Calculated properties

SrPb2O2I2 (space group C2/m) / vdW-DF-cx / mean electron effective mass 0.44 m_e
I4K2Sr (space group C2/m) / GGA-PBEsol (remark: doubtful) / hole mass (harmonic mean over directions) 1.498 m_e
AgSnZn (space group F-43m) / PET-OMAD-S (machine-learned potential) / lowest optical phonon at the zone centre (negative if imaginary) 107.3 cm⁻¹
K3P (space group P6_3/mmc), +3.6% biaxial strain parallel to (0001) / PET-OMat-S (machine-learned potential) / energy relative to the unstrained cell 9.137 meV/atom / mean in-plane stress, positive in tension 1.033 GPa
CuGaNb4 (space group I422) / MACE-MPA-0 (machine-learned potential) / bulk modulus 159 GPa
C2N2Nb3V (space group Pmm2) / GGA-PBEsol / volume 10 Å³/atom
GePtS2Se2 (space group Imm2) / r²SCAN / density 6.290 g/cm³ / mean distance to the nearest neighbour 2.436 Å / lattice constant a 7.074 Å / lattice constant b 7.272 Å / lattice constant c 10.05 Å / mean distance from the Ge site to its 6 nearest neighbours 2.482 Å
TaRh2In (space group Fm-3m) / MACE-MPA-0 (machine-learned potential) / volume 16 Å³/atom
Bi2FGaO4 (space group C2/m) / GGA-PBEsol / static dielectric constant 58
PbFCl-type OSZr / rev-vdW-DF2 / computed smallest direct gap 0.767 eV
InSiTi2 (space group P4/mmm) / LAK / volume 17 Å³/atom
AgAl6CuNb4 (space group C2/m) / GGA-PBEsol (remark: without LO-TO splitting) / highest zone-center phonon frequency 362 cm-1